| compound | space group | case | theory | remark | result |
|---|---|---|---|---|---|
| ordered Ge0.75Si0.25O2 | Cc, No. 9 | - | PW91 | doubtful: it includes the strain energy of another functional's geometry | formation energy from the elements -1.86 eV/atom |
| InGa2PAs2 | Imm2, No. 44 | -3% biaxial strain in the (001) plane, other dimensions held | PET-OMAD-S+D3(BJ) (machine-learned potential) | - | strain energy 21.27 meV per atom; mean in-plane stress σ∥ (positive = tensile) -5.335 GPa |
| SnS | - | nanosheet | DFT (LDA) | - | ionization energy 4.65 eV |
| IrCoNi2Si4 | Pm, No. 6 | +3% biaxial strain in the (001) plane | DFT-PBEsol | - | DOS within ~0.2 eV of EF 0.394 states/eV per atom; strain energy 21.36 meV per atom; mean in-plane stress σ∥ (positive = tensile) 8.867 GPa |
| VSnS3Se | P3m1 | -3.6% uniaxial strain along [1-100] | DFT (LDA) | - | magnetic moment 0.18 μ_B/atom |
| CrB | Cmcm, No. 63 | -2% uniaxial strain along [010] | PET-OMat-S (machine-learned potential) | - | strain energy 5.937 meV per atom; axial stress under uniaxial loading (tensile positive) -11.45 GPa |
| CrTiNbN3 | P-3m1, No. 164 | +3.6% uniaxial strain along [0001], other dimensions held | DFT-PBEsol | - | magnetic moment 0.38 μ_B/atom |
| Fe4Co5Pt | Cmmm | +0.5% uniaxial strain along [001] | EAM (force field) | - | cell volume per atom 11.6 Å^3/atom |
| Nb3Mo3C2N4 | P-3m1 | - | DFT-PBE | doubtful: it includes the strain energy of another functional's geometry | formation energy from the elements -0.42 eV/atom |
| VAsBr | - | sheet, +1% biaxial strain in its plane | DFT-PBE | - | DOS within ~0.2 eV of EF 0.604 states/eV per atom; spin polarisation near the Fermi level -24.57 %; strain energy 2.296 meV per atom; average in-plane stress (tensile positive) 0.816 N/m |
| Ga7PAs6 | R3m, No. 160 | -2.4% biaxial strain in the (0001) plane | DFT-PBE | - | electron effective mass m* 0.04 mₑ |
| Ca2ZrTiO6 | Amm2, No. 38 | - | DFT-PBEsol | - | theoretical density 4.050 g/cm3; average nearest-neighbor distance 1.983 Å; cell length a 7.830 Å; unit-cell edge length b 5.619 Å; c 5.876 Å; mean bond length between the Ca site and its 12 nearest neighbours 2.849 Å |